Computed values

vdW-DF3-opt1 gives the (10-10) surface of LaAg3In2 (space group P63/mmc) (8.3 Å film) (remark: doubtful: it includes the strain energy of another functional's geometry) a surface energy of 0.98 J m-2.

HSE06 predicts that a Sb_Sn center in LaPtSn (space group P31m, trigonal) (substitution level 1/9) has a substitution energy E_sub of 0.20 eV.

r²SCAN gives LaScCu4 (space group P6/mmm, hexagonal) a lattice parameter a of 4.257 Å, a cell length c of 6.886 Å, a crystallographic density D_x of 6.732 g cm⁻³, a mean NN distance of 2.643 Å and an average nearest-neighbor distance around Cu (CN = 7) of 2.644 Å.

r²SCAN+SOC gives the (1 0 0) surface of TiMo2Ga2 (space group P4/mbm, tetragonal) (slab thickness = 13.3 Å) (remark: doubtful: it includes the strain energy of another functional's geometry) a surface energy of 2.76 J m-2.